With rev-vdW-DF2 with HSE06 band edges, we obtain for Ag(i) in α-beryllium monoxide (using elemental reference phases for the atomic chemical potentials) (remark: a lower state may be missing; not checked against measurements) a ΔHf (EF = E_VBM + Eg/2) of 11.05 eV and a favored charge state for the Fermi level at the gap center of 1 e.
With r2SCAN ΔSCF on r2SCAN+rVV10 geometries, we obtain for a C atom (in C5H7O; bonded to H and 2 C, and to Ti of the surface) of reacted acetylacetone (enol) (split into C5H7O (on Ti), O (on Ti) and H (on Ti)) on bare Ti(0001) (coverage 0.84 per nm²) (remark: not checked against measurements; other products may be lower) a core-level C 1s binding-energy shift (relative to C bonded to H and 2 C in gaseous Hacac, after adding the adsorbate-free surface's work function) of -1.66 eV, an initial-state part of the C 1s shift (relative to C bonded to H and 2 C in gaseous Hacac, after adding the adsorbate-free surface's work function) of 1.48 eV and a final-state (screening) part of the C 1s shift (relative to C bonded to H and 2 C in gaseous Hacac, after adding the adsorbate-free surface's work function) of -3.14 eV.
With HSE06, we obtain for the In_Si–H complex near the Si(001)/Si4O5N2 interface (Si side of interface 1, d = 3.4 Å) (remark: one site in one model; not checked against measurements) a H binding energy at fixed charge state q = 0 (free-atom reference, positive = bound) of 2.62 eV, a binding energy Eb with respect to a free H atom (EF at the Si VBM, Eb > 0 if bound) of 2.62 eV, a H detachment energy to a free atom (electron chemical potential at Si midgap, positive if bound) of 2.16 eV and a dissociation energy to release a free H atom with the Fermi level at the CBM of Si (positive if bound) of 1.60 eV.
With RPBE//rev-vdW-DF2, we obtain for the reaction Ti(N(CH3)2)3(Cp)* → Ti(cyclo[CCHCHCHCH])(N(CH3)2)3* + H* on Si-terminated C54-TiSi2(111) precovered with 4.4 I per nm² (supercell area of 1.82 nm²) (remark: the layer rearranges into a higher form than its reference, and a lower one may exist; the reactant is unbound in this method, so this means little) a reaction barrier measured from the adsorbed reactant of 2.90 eV.
With PBEsol on r2SCAN geometries, we obtain for substitutional B on the Ta site in amorphous Cu50Ta50 (site average) (remark: not checked against measurements; a learned potential made the glass; other atoms move most in some hops; some hops don't start from their lowest state; only 1 site gave a value; sites were chosen for an easy hop of the host's atom) a vacancy exchange barrier with a neighboring Ta vacancy of 0.49 eV.
Calculations on the reaction Al(CH3)2Cl* → Al(CH3)2* + Cl* on Al-terminated γ-TiAl(110) precovered with 8.8 CH3 per nm² (1.37 nm² cell) with harmonic transition-state theory on optB88-vdW//rev-vdW-DF2 (remark: the same calculation in rev-vdW-DF2 missed its lab check on clean surfaces' barriers; the surface itself rearranges; the layer rearranges into a lower form than its reference; an adsorbed state may be short-lived; the layer has a lower arrangement that the search missed; the barrier may be too high, as the path starts above the reactants' lowest state; the saddle has no imaginary mode on a rigid slab; counts from the reactant's rearranged layer; the top may be too high, as its layer is in a higher form than the reactant's; the search may have missed a lower arrangement of the layer; may include a further rebuilding of the surface; the layer is metastable; may be too fast, as any rise to the separated fragments isn't counted) yield a decadic logarithm of the forward rate coefficient in s⁻¹ at 200 °C of -2.8, a decadic logarithm of the forward rate coefficient in s⁻¹ at 300 °C of 0.0 and a decadic logarithm of the forward rate coefficient in s⁻¹ at 400 °C of 1.9.
With rev-vdW-DF2, we obtain for CH3OH on the (0001) surface of ruthenium precovered with 2.0 CH2CHCHCH2 species per nm² (supercell area of 1.02 nm²) (remark: this method missed its lab check on clean surfaces; it binds differently on the clean surface) an adsorption energy difference from the bare surface (positive if weaker) of 0.19 eV.
With r2SCAN+rVV10, we obtain for lone Pb atom on a substrate-free pristine 1T-PtS2 single layer (remark: this method missed its lab check; may not be converged) an Eb at the lowest-energy site, relative to the free atom (positive = bound) of 1.62 eV, a transition-state energy relative to the isolated atom, for passage through the sheet of 2.01 eV, a lowest-energy-site energy with respect to bulk lead of 1.48 eV and an ETS for penetration vs. bulk Pb of 5.11 eV.
Calculations on 3:1:2 amorphous In-Mg-Zn oxide (In:Mg:Zn atomic ratio) with r2SCAN (remark: a learned potential made the glass; not checked against measurements) yield an electron effective mass (mean) of 0.225 mₑ, an electronic dielectric constant ε∞ of 4.26 and a density of 5.93 g/cm³.
Calculations on the second transition state in the aqueous cleavage of the Si-N bond of Si(OSiH3)2(NH2)-NHSiH3 (a cluster model of silicon oxynitride) by H2F3⁻ (3 further explicit waters, etchant at 1 mol/L, associative path; at this point: H transfer) with ωB97M-V/SMD//B3LYP-D4 yield a Wiberg index of the scissile Si–N bond to the leaving group of 0.64, an IAO partial charge of the central Si of 1.86 e and an IAO charge on the leaving N of -1.09 e.
Calculations on the bimolecular gas-phase exchange SiH3Br + AlH3 → SiH4 + AlH2Br with ωB97M-V//ωB97X-D3(BJ) (remark: not checked against measurements) yield a 298 K reaction enthalpy of -77.7 kJ/mol, a Gibbs free energy of reaction at 100 °C and 1 bar of -77.5 kJ/mol, a Gibbs free energy of reaction at 200 °C and 1 bar of -77.4 kJ/mol, a Gibbs free energy of reaction at 300 °C and 1 bar of -77.3 kJ/mol and a Gibbs free energy of reaction at 400 °C and 1 bar of -77.2 kJ/mol.
With r2SCAN+rVV10, we obtain for a top Cu atom (originally bonded to 3 Cl) carrying 1 H (the surface has 1 Cl fewer) on CuCl(110) slab (1.60 nm² supercell) (remark: the whole slab distorted, so it may not be the real surface) a Bader charge of the Cu atom of 0.51 e, an outward displacement of the Cu atom of -0.51 angstrom, a minimum Cu-surface bond length of 2.32 angstrom and a number of unbroken bonds between the Cu atom and the surface of 2.
With rev-vdW-DF2, we obtain for an ordered monolayer of the carboxylic acid C12H22O2 (R-COOH → RCOO* + ½ H2, R = undec-10-enyl) on clean Ta(110) single-crystal surface (surface density 4.35 molecules per nm², 1 in each cell) (remark: not checked against measurements; a carboxylate has bent over, and binds through its carbon too) a reaction energy per molecule relative to the uncoated surface and gas-phase molecules (negative = favorable) of -4.12 eV and a SAM formation energy per area vs the unfunctionalized surface and gas-phase precursor (favorable when negative) of -17.9 eV/nm².
Calculations on a Ti atom (in Cl3Ti; bonded to 3 Cl, and to 3 O of the surface) of the adsorbed product of the step O-H* + TiCl4 → O-TiCl3* + HCl on amorphous Ta2O5 bearing 4.7 OH groups per square nanometer (adsorbed at a surface density of 0.79 × 10¹⁴ per cm²) with HSE06 ΔSCF on r2SCAN+rVV10 geometries (remark: not checked against measurements; one small patch, and a learned potential made the glass; the surface is metastable, as it has a lower form; the product may have lower forms; less sure, as electrons probably drifted into a level that the hole pulls down; less sure for a transition metal in a compound) yield an EB(Ti 2p3/2) − EB(Ti 2p3/2 of Ti bonded to 4 Cl in gas-phase TiCl4) of -1.88 eV.
Calculations on Gd(Al) in ordered AlSb0.75As0.25 (space group P-43m) (chemically ordered alloy, elemental reservoirs (Δμi = 0 for all species)) with HSE06 (remark: the guest's 4f shell is frozen; not checked against measurements) yield a ΔHf (EF = E_VBM + Eg/2) of -0.19 eV, a favored charge state for the Fermi level at the gap center of 0.00 e and a formation energy at the VBM for charge state 0 of -0.19 eV.
With r2SCAN+rVV10, we obtain for SiMe2(NMe2)2 adsorbed on fluorinated bixbyite In2O3(111), with 3.4 bridging F per nm² (molecular adsorbate, areal density 0.56 nm⁻²) (remark: a bond of the surface opens) a sum of the net atomic Bader charges over the adsorbate of 0.19 e and a ΔE_vac on adsorption of -0.95 eV.
Calculations on TiCl4 adsorbed on Al-terminated Al3Ti(110) precovered with 17.9 Ti per nm² (supercell area of 1.4 nm²) with optB88-vdW//rev-vdW-DF2 (remark: the same calculation in rev-vdW-DF2 missed its lab check on clean surfaces; the surface itself rearranges; the program warned about an electronic state; it may split as it lands) yield an Ead (negative = bound) of -6.67 eV and an adsorption energy difference from the bare surface (positive if weaker) of -4.30 eV.
With rev-vdW-DF2, we obtain for the band of the rock of CH3 bonded to Si (the highest in wavenumber of 3 such; 2 modes per cell) at the reacting site after the step O-H* + SiMe3(NEt2) → O-SiMe2(NEt2)* + CH4 on amorphous SiO2 with 4.1 OH per nm² (1.5 nm² cell) (remark: not checked against measurements; one small patch, and a learned potential made the glass; the product may have lower forms) an absolute IR intensity A per cell (E-field perpendicular to the surface) of 26 km/mol.
With PBEsol on rescaled r2SCAN geometries, we obtain for a free-standing 3.07 nm thick (111) film of Al3Sc (space group Pm-3m) (13 atomic layers, with 3.5 O atoms/nm² adsorbed in an ordered layer on the top face) (remark: not checked against measurements) a surface binding energy per adsorbed O atom with respect to ½ O2 (negative if favourable, not ZPE-corrected) of -4.64 eV.
Calculations on anti-site disordering in cobalt disilicide (CoSi2) (space group Fm-3m) (long-range order 0.89, with 1 for full order and 0 for random, initialized ferromagnetically, frozen ions, averaged over crystal directions) with LDA + Kubo-Greenwood on PBEsol geometries (remark: not checked against measurements) yield a ρ0↑ (↑ = spin parallel to the starting moments) of 180 μΩ-cm and a spin-down residual resistivity (spin antiparallel to the initial moments) of 190 μΩ-cm.
With r2SCAN, we obtain for an extra P atom in amorphous Zr41Si11N48 (relaxed from the largest voids, mean over sites) (remark: not checked against measurements; a learned potential made the glass) a solution energy with respect to elemental bulk P of -0.38 eV.
Calculations on the initial complex formed between Ta(CH3O)2Br3 and CH3OH in the gas phase before protolytic cleavage to Ta(CH3O)3Br2 and HBr (S = 0) with r2SCAN-D4//ωB97X-D3(BJ) (remark: not checked against measurements) yield a ΔH_298 with respect to the isolated reactants of -76.5 kJ/mol.
Calculations on Rh(Ga) in ordered Ga0.875Al0.125As (space group F-43m) (ordered compound, not a random alloy, Wyckoff site 4a, 4 × As at d_avg = 2.46 Å) with r2SCAN with HSE06 band edges yield a ZPL position for hole capture by a center of charge -1 of 0.86 eV.
With r2SCAN, we obtain for an O atom (bonded to 2 Ga and 2 Zn; to 3 Ga without the defect; 2.67 Å from the defect) at interstitial H (charge -1; as H on metal; nearest metals Zn at 1.7 Å, Ga at 1.7 Å, Ga at 3.2 Å, Ga at 3.3 Å and Ga at 3.4 Å) in amorphous Ga-Zn oxide (Ga:Zn = 2:1) (remark: not checked against measurements; a learned potential made the glass; usually not the lowest form at this charge; includes a lasting rearrangement of the glass; without the cell's charged background, about 0.2 eV higher per unit of positive charge; with the core hole its sign may differ) an initial-state O 1s core-level shift (CLS) from the mean O binding energy in the defect-free film of 0.13 eV and a defect-induced initial-state shift in the O 1s binding energy of the same atom of -0.41 eV.
With r2SCAN molecular dynamics, we obtain for one impact of a neutral 75 eV Ar atom on Si(100)-(2×1), with one F on each dimer atom (incident along the normal, on a line that passes 1.31 Å from Si 2.5 Å below the top and 0.63 Å from Si 3.9 Å below the top, slab at 0 K, depths below the host's highest atom, negative above it) (remark: the slab is thin for this impact; one trajectory, not a mean) a depth of the impinging particle after 0.7 fs of simulation time of -3.99 angstrom, a depth of the impinging particle after 4.1 fs of simulation time of -3.34 angstrom, a depth of the impinging particle after 7.5 fs of simulation time of -2.69 angstrom, a depth of the impinging particle after 11 fs of simulation time of -2.04 angstrom, a depth of the impinging particle after 14.4 fs of simulation time of -1.39 angstrom and a depth of the impinging particle after 17.9 fs of simulation time of -0.74 angstrom.
Calculations on Hf on Si's site near the interface of SiO2 on Si0.75Ge0.25(001) strained to Si (within a-SiO2, 1.4 Å beyond interface 1, first shell of 4 O) with HSE06 (remark: one site in one model) yield a total spin magnetic moment (q = 0) of 0.00 Bohr magnetons, a closest-neighbor bond length of the Hf atom, to O, charge state 0 of 1.907 angstrom and an IAO partial charge on Hf (charge state 0) of 1.66 e.
Calculations on La(Sb) in stibnite diantimony trisulfide (4c site, 6 sulfur neighbours, average distance 2.84 Å, chemical potentials fixed at the pure-element values) with rev-vdW-DF2 with HSE06 band edges (remark: a lower state may be missing; not checked against measurements) yield a ΔHf (EF = E_VBM + Eg/2) of -4.76 eV and a favored charge state for the Fermi level at the gap center of 0.00 e.
Calculations on an O atom (bonded to 2 In, 1 Ga and 1 Zn; 3.30 Å from the defect) at an O vacancy holding one H (charge +1; as H on metal; the missing O was bonded to 1 In and 2 Zn; nearest metals Zn at 1.9 Å, Zn at 1.9 Å, In at 2.8 Å, Ga at 3.2 Å and Ga at 3.4 Å) in amorphous In-Ga-Zn oxide (In:Ga:Zn = 1:1:2) with r2SCAN (remark: such values missed their lab check; a learned potential made the glass) yield a ¹⁷O QCC (C_Q) of -2.39 MHz and an EFG tensor asymmetry of 0.23.
Calculations on C on Si's site with added F near the interface of nitrided SiO2 on the polar faces of 4H-SiC (5.8 Å deep on the 4H-SiC side of interface 1, nitrided SiO2/Si-face 4H-SiC(0001)) with r2SCAN (remark: one site in one model; shallow levels aren't counted) yield a q(EF = E_VBM), 4H-SiC of 1 e and a stable charge state for EF at the 4H-SiC conduction band minimum of -1 e.
With rev-vdW-DF2, we obtain for the band of the antisymmetric N-C stretch of CH3 bonded to N (mixed with the rock of CH3 bonded to N; 2 modes per cell) at the reacting site after the step N-H* + HfCp(NMe2)3 → N-Hf(C5H5)(NMe2)2* + HNMe2 on β-Si3N4(0001) with 6.0 NH2 and 6.0 NH per nm² (1.5 nm² cell) (remark: not checked against measurements; the product may have lower forms) an absolute IR intensity A per cell (E-field perpendicular to the surface) of 23 km/mol.
Calculations on an O atom (bonded to C, and to Zn of the surface; accepting an H bond from O) of intact adsorbed hexafluoroacetylacetone (enol) on wurtzite ZnO(10-10) face after fluorination to 11.9 F atoms per nm² (adsorbed at a surface density of 0.75 × 10¹⁴ per cm²) with r2SCAN ΔSCF on r2SCAN+rVV10 geometries (remark: not checked against measurements; the surface is metastable, as it has a lower form; at best metastable, as a reacted form is lower; a bond of the surface opens; less sure, as electrons probably drifted into a level that the hole pulls down) yield a ΔEB(O 1s) vs. O bonded to C in gas-phase Hhfac of 0.50 eV and a screening (final-state) part of the O 1s binding-energy shift vs. O bonded to C in gas-phase hexafluoroacetylacetone of -1.08 eV.
Calculations on interstitially incorporated Ga in amorphous Ta2N (initial guess: largest voids, structure relaxed, mean across sites) with PBEsol on r2SCAN geometries (remark: not checked against measurements; a learned potential made the glass) yield a solution energy with respect to elemental bulk Ga of -0.40 eV.